When tetragonal LaSc18Hf5N24 (space group I4/mmm, no. 139) is calculated with DFT (PBEsol), the formation energy is -2.03 eV atom⁻¹.
We ran r2SCAN meta-GGA on trigonal SrCuC (space group P-3m1, no. 164) and found that its formation energy is -0.10 eV atom⁻¹.
When CaCu3O4 (space group Pm-3n) is calculated with r2SCAN+U, the formation energy is -1.45 eV atom⁻¹.
When tetragonal NiBe3 (space group I4/mmm, no. 139) is calculated with r2SCAN meta-GGA, the formation energy is -0.29 eV atom⁻¹.